{"formula": "HgZnS₂", "sg": "Pmn2₁, #31", "xc": "r2SCAN meta-GGA", "maximum thickness-shear electromechanical coupling coefficient k² [%]": 4.9, "maximum effective transverse piezoelectric coefficient e31,f [C/m²]": 0.47, "highest figure of merit for piezoelectric energy harvesting [GPa]": 1.8}
{"formula": "C₂H₁₄Mn₂N₂O₁₀P₂", "sg": "P1, #1", "xc": "r2SCAN+U+rVV10 and HSE06", "maximum thickness-shear electromechanical coupling coefficient k² [%]": 6.7, "maximum effective transverse piezoelectric coefficient e31,f [C/m²]": 0.44, "highest figure of merit for piezoelectric energy harvesting [GPa]": 2.9}